Simulation summary

r2SCAN run on PdAl4Si (I41/amd) finished: average volume per atom = 17.4 Å³ per atom
r2SCAN+rVV10 run on Bi3InTe6 (Cmc21) finished: average volume per atom = 35.2 Å³ per atom
r2SCAN run on Ag4AuZn (Amm2) finished: average volume per atom = 16.8 Å³ per atom
r2SCAN+rVV10 run on C28H18N6O10Zn2 (P-1) finished: average volume per atom = 9.8 Å³ per atom
r2SCAN+rVV10 run on FrCl3 (Pnma) finished: average volume per atom = 34.2 Å³ per atom
r2SCAN+rVV10 run on Ba2U3S9 (C2/c) finished: average volume per atom = 28.1 Å³ per atom
r2SCAN run on CrPd12Sn3 (P4/mmm) finished: average volume per atom = 15.7 Å³ per atom
r2SCAN run on Y2TiInN (P4/mmm) finished: average volume per atom = 20.1 Å³ per atom
r2SCAN run on Na3Zn2RhO6 (C2/m) finished: average volume per atom = 10.7 Å³ per atom
r2SCAN+U run on CuMnP2O7 (C2) finished: average volume per atom = 11.2 Å³ per atom
r2SCAN+U run on V2O3F3 (P1) finished: average volume per atom = 12.5 Å³ per atom
r2SCAN run on Sc2MgAg (P4/mmm) finished: average volume per atom = 21.1 Å³ per atom
r2SCAN run on LaYAgAu (F-43m) finished: average volume per atom = 25.4 Å³ per atom
r2SCAN run on UFe2Ni (P4/mmm) finished: average volume per atom = 13.6 Å³ per atom
r2SCAN+rVV10 run on Li3LuBr6 (C2/c) finished: average volume per atom = 25.0 Å³ per atom
r2SCAN run on TiNbMnCo (F-43m) finished: average volume per atom = 13.8 Å³ per atom